Calculated properties

wurtzite MgO with 2 Zn for Mg in 16 formula units, one quasi-random cell, stress-free by r2SCAN+rVV10 (remark: not checked against measurements; the wurtzite cell's phonons weren't tested) → energy relative to rock salt 133.1 meV per formula unit